According to DFT (r2SCAN), LiNbWO6 (P-421m) has a ∂E_g/∂p of 16.4 meV/GPa, a calculated change in band gap per unit volumetric strain of -1.86 eV, a calculated dE_g^dir/d ln V of -2.42 eV and a bulk modulus of 113 GPa.

At the DFT (r2SCAN) level, RbNa2PO4 (I-42m) shows a Bader volume averaged over Rb sites of 24.1 Å3, a Bader volume averaged over Na sites of 9.0 Å3, a Bader volume averaged over P sites of 2.9 Å3 and a Bader volume averaged over O sites of 17.8 Å3.

At the DFT (r2SCAN) level, Hf2Zr3Zn (P4/mmm) shows an average partial charge on hafnium by Bader partitioning of -0.12 e, an average partial charge on zirconium by Bader partitioning of 0.55 e and an average partial charge on zinc by Bader partitioning of -1.14 e.

At the DFT (r2SCAN) level, the 197Au Mössbauer spectrum of ScAuGe (F-43m) shows a nuclear quadrupole splitting of Au of 0.00 mm/s.

According to DFT (r2SCAN), La5O4(SeO3)2Cl3 (C2/m) has a splitting of the top two valence bands of 0.06 eV.

At the hybrid DFT (HSE06) level, Ba2V(BO3)2 (C2/m) shows a largest absolute integrated magnetization in any V atomic sphere of 2.29 μ_B.

According to r2SCAN+rVV10, Sn6Te5Se (C2/m) has a nearest-neighbour bond length d(Sn–Se) of 3.05 angstrom and a nearest-neighbour bond length d(Sn–Te) of 3.13 angstrom.

According to DFT (r2SCAN), La6In2CO (Fm-3m) has an interband ε_2 at 3 eV of 8.2 and an interband ε_2 at 5 eV of 6.5.

According to DFT (r2SCAN), Fe2Ni8Pd (C2/m) has a bulk modulus B_0 of 205 GPa.

At the DFT (r2SCAN) level, Ta2VGa2 (P4/mbm) shows a 400–700 nm absorption cross section per volume of a sphere in water in the small-particle limit of 13 μm²/μm³ and a 700–1350 nm absorption cross section per volume of a sphere in water in the small-particle limit of 5.1 μm²/μm³.

At the r2SCAN+rVV10 level, KRe2O4F7 (P2/c) shows a n(F 2p) per atom summed over filled states of 5.5 and a fluorine 2p band centre (filled states only, valence band top at zero) of -2.64 eV.

According to r2SCAN shifted to the HSE06 gap, LiNpBe2H8 (P-3m1) has a refractive index at 589 nm (E ⊥ c) of 2.13 and a refractive index along the c axis at 589 nm of 1.97.